Computed values

At the TASK on r2SCAN geometries level, In2O3 (Ia-3) at a substitutional W doping level of 1.9×10²¹/cm³ (6.25% of In positions) (periodic array of neutral dopants, site beside 6 O, at the undoped r2SCAN lattice, site symmetry 2, no spin-orbit coupling) (remark: not checked against measurements; another form is close in energy, and other methods may prefer it) shows a mean energy of the second-lowest majority-spin W d level in the conduction band (above the valence band edge) of 4.63 eV, a bottom of the second-lowest majority-spin W d level in the conduction band (above the valence band edge) of 4.56 eV, a top of the second-lowest majority-spin W d level in the conduction band (above the valence band edge) of 4.99 eV, a filling of the second-lowest majority-spin W d level in the conduction band of 0.0 % and a share on W of the second-lowest majority-spin W d level in the conduction band of 64 %.